* Li3TlCl6 (space group R3): r²SCANh calculated least direct gap 3.60 eV, calculated band gap with spin-orbit coupling 3.50 eV, density 3.44 g/cm³, energy above competing phases 11 meV/atom
* FeTa2Se6 (space group P-31m): HSE06 calculated least direct gap 0.51 eV